Formula	Space group	System	Functional	Result
CuNi2Ge2	Pmma	-	SevenNet-l3i5 (machine-learned potential)	shear modulus (Hill average) 44.07 GPa; Young's modulus (Hill average) 119.8 GPa; highest zone-centre vibration of the computed cell 308.5 cm⁻¹; Poisson's ratio (Hill average) 0.360; longitudinal speed of sound in a polycrystal 4.954 km/s; transverse speed of sound in a polycrystal 2.319 km/s
Ni₆FePt	Fm3̄m	1:1 superlattice	PET-OMat-S (machine-learned potential)	shear modulus (Hill average) 93.32 GPa; Young's modulus (Hill average) 239.6 GPa